Computed values

Within DFT (r2SCAN), NbW5Mo4 in P4/mmm is found to have a formation energy of -0.02 eV/atom. Within DFT (r2SCAN), InAl2N3 in Cmc21 is found to have a shortest Al–N bond length of 1.89 Å and a shortest In–N bond length of 2.16 Å.